Simulation summary

Ga6N2P3As (space group P3m1), +3% biaxial strain in the (0001) plane, other dimensions held
functional: DFT-LDA
DOS near E<sub>F</sub> (about ±0.4 eV): 0.066 states/eV per atom
E<sub>strain</sub>: 21.26 meV per atom
mean in-plane stress σ<sub>∥</sub> (positive = tensile): 6.197 GPa

Ir<sub>2</sub>Sc<sub>3</sub>YMg<sub>4</sub> (space group Amm2, No. 38), biaxial ε<sub>∥</sub> = -2.25%, (010) plane
functional: vdW-DF-cx
DOS near E<sub>F</sub> (about ±0.2 eV): 0.529 states/eV per atom
E<sub>strain</sub>: 5.544 meV per atom
mean in-plane stress σ<sub>∥</sub> (positive = tensile): -1.987 GPa

BaSrTa2O6 (space group P4/mmm), +3.6% shear strain between [001] and [110]
functional: r2SCAN meta-GGA
resistivity ρ at 300 K: 10.1 μΩ·cm

In<sub>2</sub>SnAu (space group Pm, No. 6)
functional: WC
DOS near E<sub>F</sub> (about ±0.2 eV): 0.392 states/eV per atom
⟨v<sub>F</sub>⟩: 8.753 10⁵ m/s

HfBaAs<sub>2</sub>O<sub>8</sub> (space group C2/m, No. 12), at 8 gigapascals
functional: HSE06 hybrid DFT
calculated smallest valence-to-conduction band gap at the same k-point: 5.985 eV

AuAgS<sub>2</sub> (space group C2/m, No. 12)
functional: HSE06+D3(BJ)
min. optical phonon freq. at Γ (imag. as negative): 37.24 cm⁻¹

Pb3STeSe (space group Cmcm)
functional: r2SCAN meta-GGA
calculated E<sub>g</sub>: 0.55 eV

Ag<sub>2</sub>CaBaAsP (space group C2/m, No. 12)
functional: r2SCAN+D3(BJ)-ATM+SOC
remark: doubtful
electron band mass: 0.65 mₑ

SrPtO3 (space group P6322)
functional: SevenNet-0 (machine-learned potential)
bulk modulus B<sub>0</sub>: 85 GPa

VTi2SiC4 (space group P3m1)
functional: DFT (PBEsol)
cell volume per atom: 11.7 Å³ per atom

hexagonal perovskite barium nickelate
functional: optB86b-vdW
calculated smallest valence-to-conduction band gap at the same k-point: 1.181 eV

NiPdO<sub>2</sub> (space group R-3m, No. 166), biaxial ε<sub>∥</sub> = +0.5%, (0001) plane
functional: HSE06 hybrid DFT
cell volume per atom: 10.6 Å³ per atom

Mo<sub>6</sub>W<sub>3</sub>Nb (space group Amm2, No. 38)
functional: DFT (PBEsol)
remark: doubtful: it relaxed to a cell whose proportions differ from the given one's by over 8%
E<sub>f</sub>: -0.05 eV per atom

zircon-type LuVO4 (space group I41/amd), +2% uniaxial strain along [110], other dimensions held
functional: DFT (PBEsol)
static k value: 12.5

WLaBaKO<sub>6</sub> (space group F-43m, No. 216)
functional: PBEsol0
calculated smallest valence-to-conduction band gap at the same k-point: 4.609 eV

TiZrAl<sub>4</sub>O<sub>10</sub> (space group Amm2, No. 38)
functional: MACE-MPA-0 (machine-learned potential)
G<sub>VRH</sub>: 72.31 GPa
E<sub>VRH</sub>: 189.0 GPa
Poisson's ratio (Voigt–Reuss–Hill average): 0.307
v<sub>L</sub> (polycrystal): 8.233 km s⁻¹
S-wave velocity of the polycrystalline material: 4.345 km s⁻¹
θ<sub>D</sub>^el: 649.7 K